We ran TASK on a P vacancy near the Al₂O₃/InP(001) (In-terminated) interface (7.9 Å into the InP from interface 2, the lower cation-terminated (001) face of InP against Al2O3, at a site bonded to 4 In) (remark: one site in one model; one charge is only metastable; the same calculation in HSE06 missed its lab check) and found that its transition level above valence band of InP (+3/+1) is -0.07 eV and its transition level above valence band of InP (+2/+1) is -0.28 eV.